Compound, System, Functional, Remark, Result
a free-standing (001) film of 6 cation layers cut from polar orthorhombic (Pca21) Hf0.5Zr0.5O2, "polar axis c, Hf and Zr in alternate planes, in-plane lattice relaxed, with areas as cut, bare, faces named by its polarization as cut", r2SCAN+rVV10, "not checked against measurements; the film left that phase as it relaxed, and what it became depends on the search", interlayer spacing between cation layers 1 and 2 (numbered from the positively polarized surface) 2.428 Å; interlayer spacing between cation layers 2 and 3 (numbered from the positively polarized surface) 2.855 Å; interlayer spacing between cation layers 3 and 4 (numbered from the positively polarized surface) 2.413 Å; interlayer spacing between cation layers 4 and 5 (numbered from the positively polarized surface) 2.855 Å; interlayer spacing between cation layers 5 and 6 (numbered from the positively polarized surface) 2.427 Å
"slab model of the monoclinic ZrO₂ (010) surface (P21/c, free-standing, 6 cation layers)", "2×1 cell, bare", r2SCAN+rVV10, not checked against measurements, "separation of cation layers 1 and 2 (layer 1 outermost, mean of the two faces) 2.410 Å; separation of cation layers 2 and 3 (layer 1 outermost, mean of the two faces) 2.669 Å; separation of cation layers 3 and 4 (layer 1 outermost, mean of the two faces) 2.598 Å"
"freestanding (111)-oriented HfO₂ thin film 5 cation layers thick, cut from the ferroelectric orthorhombic Pca2_1 phase", "polar axis c, with 1 × (OH⁻ added on the positive face and H⁺ added on the negative face) per 45 Å² cell", r2SCAN+rVV10, not checked against measurements, interlayer spacing between cation layers 1 and 2 (numbered from the positively polarized surface) 2.949 Å; interlayer spacing between cation layers 2 and 3 (numbered from the positively polarized surface) 2.932 Å; interlayer spacing between cation layers 3 and 4 (numbered from the positively polarized surface) 2.941 Å; interlayer spacing between cation layers 4 and 5 (numbered from the positively polarized surface) 2.926 Å